Computed values

Cu2MgGeSe4 (space group I-42m, #121); r²SCAN; electron effective mass mn* (density of states): 0.11 mₑ; effective density of states in the conduction band at room temperature: 8.8e+17 cm^-3; energy separation between the two lowest conduction bands: 1.45 eV; mh*: 0.74 mₑ; mdh*: 1.5 mₑ; 300 K effective density of valence-band states NV: 4.8e+19 cm^-3
strontium nickel antimonide SrNiSb (space group C2/m, #12); r2SCAN+rVV10; absorptive part of the interband relative permittivity at 0.5 eV: 25; absorptive part of the interband relative permittivity at 0.75 eV: 11; absorptive part of the interband relative permittivity at 1 eV: 10; absorptive part of the interband relative permittivity at 1.25 eV: 14; absorptive part of the interband relative permittivity at 1.5 eV: 12; absorptive part of the interband relative permittivity at 2 eV: 11
Mg3Pd4Pt3P2 (space group Cmmm); r²SCAN; avg. Bader vol. (Mg): 6.4 Å³; avg. Bader vol. (Pd): 19.9 Å³; avg. Bader vol. (Pt): 24.3 Å³; avg. Bader vol. (P): 15.5 Å³
calcium lanthanum manganese oxide CaLa2MnO6 (space group R-3, #148); r2SCAN+U; 2p-projected electron count per O site in the occupied bands: 4.9; normalized first moment of the occupied O 2p projected density of states about the VBM: -1.76 eV
C14H26N4 (space group P-1, #2); r²SCAN; Eg (r2SCAN, no SOC): 2.57 eV
Ni2MnSi (space group P4/mmm); r²SCAN; orbital-resolved DOS at EF for Ni 3d (eV⁻¹ per Ni atom): 0.39; orbital-resolved DOS at EF for Mn 3d (eV⁻¹ per Mn atom): 0.42; orbital-resolved DOS at EF for Si 3p (eV⁻¹ per Si atom): 0.30
La-Ir-Al compound LaIrAl3 (space group I4mm, #107); r²SCAN; G: 39.0 GPa; elastic modulus: 103 GPa; Poisson ratio: 0.32; theoretical density: 6.76 g/cm³; K: 95.1 GPa; AU: 0.12
Sr-Ga-Al compound Sr3Ga3Al8 (space group Immm, #71); r²SCAN; hyperbolic spectral bandwidth Δ(ħω): 0.00 eV; mean imaginary part of the interband dielectric function from 800 to 2500 nm: 38
rhodium palladium germanide Rh3PdGe4 (space group Pm, #6); r²SCAN; product of resistivity and electron mean free path along the least favourable axis: 64.2 ×10⁻¹⁶ Ω m²
Sr-Zn compound SrZn6 (space group Pnma, #62); r²SCAN; DOS at the Fermi level: 0.27 per eV per atom
lanthanum indium chromium sulfide La3InCrS7 (space group P1, #1); r²SCAN; distance to the convex hull: 28 meV per atom; cohesive energy (E_coh): 5.09 eV per atom; theoretical density: 4.69 g/cm³
CrZr3Te8 (space group R-3m); r2SCAN+rVV10; mean energy of the filled tellurium 5p states measured from the Fermi level: -2.30 eV
Ba-Sc-Bi compound BaScBi (space group I4/mmm, #139); r2SCAN+rVV10; mean imaginary part of the interband dielectric function from 800 to 2500 nm: 11
ZrZn2 (space group P6/mmm); r²SCAN; volume-normalized absorption cross section of a small nanosphere in water (400–700 nm): 18 μm²/μm³; volume-normalized absorption cross section of a small nanosphere in water (700–1350 nm): 6.5 μm²/μm³
ytterbium cobalt indium germanide Yb7Co4InGe12 (space group P4/m, #83); r²SCAN; electric field gradient Vzz at Co: 2.83 ×10²¹ V/m²; EFG asymmetry (Co): 0.04; Co quadrupolar coupling constant CQ (absolute value): 28.7 MHz; highest Co NQR frequency: 6.16 MHz; electric field gradient Vzz at In: -8.91 ×10²¹ V/m²; EFG asymmetry (In): 0.00
rubidium mercury iridium chloride RbHgIrCl6 (space group P312, #149); r2SCAN+rVV10; electron band mass: 1.30 mₑ